Simulation summary

compound  symmetry  system  functional  remark  result
belovite-type NaSr₃Gd(PO₄)₃F  -  -  r2SCAN  -  √⟨u²⟩ per Cartesian component for Na at 0 K 0.069 Å; √⟨u²⟩ per Cartesian component for Sr at 0 K 0.041 Å; √⟨u²⟩ per Cartesian component for Gd at 0 K 0.031 Å; √⟨u²⟩ per Cartesian component for P at 0 K 0.040 Å; √⟨u²⟩ per Cartesian component for O at 0 K 0.060 Å; √⟨u²⟩ per Cartesian component for F at 0 K 0.071 Å
Ag₂HgSI₂  Cmc2₁  -  r2SCAN+rVV10  without LO-TO splitting  highest phonon wavenumber at q = 0 (without LO–TO splitting) 345 1/cm
Sr₅Ge₂N₆  C2/c  conduction electrons  r2SCAN with spin–orbit coupling  -  Seebeck coefficient at 600 K and a carrier concentration of 1e+18 cm⁻³ -432 uV/K; Seebeck coefficient at 600 K and a carrier concentration of 1e+19 cm⁻³ -239 uV/K; Seebeck coefficient at 600 K and a carrier concentration of 1e+20 cm⁻³ -84 uV/K
Cr  Pm3̄n  -  r2SCAN  -  √⟨u²⟩ per Cartesian component for Cr at 298 K 0.057 Å